Simulation summary

Crystal	Symmetry	Method	Result
Na3Pd2AuSe4	Cm	r²SCAN	cell volume per atom 25.1 Å³ per atom
tetragonal WBeB	I4_1md	r²SCAN	formation enthalpy -0.25 eV/atom
monoclinic SrCaFeNbO6(0 1 0) surface	Cc	r²SCAN	surface energy γ 1.25 J/m²
monoclinic YZnGaO4	Cm	r²SCAN	net magnetization 0.00 μ_B/atom